First-principles data

amorphous HfO2 with 6.7 OH/nm², reaction Ru(tmm)(CO)3 → Ru(tmm)(CO)2* + CO (Ru(tmm)(CO)3 = tricarbonyl(trimethylenemethane)ruthenium) at a full inhibitor layer of butanethiol (bound by BuSH + OH* → C4H9S* + H2O; 3.3 per nm²), 10 Pa gas pressure, 1.19 nm² cell / transition-state theory on optB88-vdW//r2SCAN+rVV10 (remark: not checked against measurements; a structure isn't fully relaxed; from a constrained structure, not a true saddle; one patch of a glass that a learned potential made; with estimated vibrations) / log10 k_fwd (k_fwd in s⁻¹, adsorbed reactant) at 250 °C -22.8